Simulation summary

We ran r2SCAN on Ga2SeTe2 [Cc, monoclinic] (-1.5% biaxial strain in the (010) plane) and found that its total (electronic + ionic) dielectric constant is 11.5.